Computed values

formula & symmetry & case & method & result \\
\hline
Ag3Cu2Al3 & R3m & (11-20) surface, 7.1 Å film & PET-MAD-S 1.6 (machine-learned potential) & surface energy γ 1.16 J/m2 \\
VMn5Ga4 & P4/mmm & - & PBEsol+DMFT & largest lasting magnetic moment of any d shell in the paramagnetic regime 2.490 μB; largest equal-time local magnetic moment of any d shell 2.935 μB \\